DFT results

Fe5Co8Ga3 (space group Pm-3m) by r2SCAN meta-GGA => ΔHf -0.25 eV atom⁻¹
scandium trifluoride (space group I-4) by r2SCAN meta-GGA => ΔHf -4.10 eV atom⁻¹ [measured: ScF3 (Pm-3m): formation enthalpy -4.222 eV/atom (298 K)]
Rb3Mo7S14F3 (space group P-1) by r2SCAN meta-GGA => mass per unit volume 4.04 g/cc, E_compound − E_competing phases 38 meV/atom, cohesive energy Ec 4.53 eV atom⁻¹
ordered K0.5Na0.5TaO3 (space group Fm-3m) by r2SCAN meta-GGA => bulk modulus K 211 GPa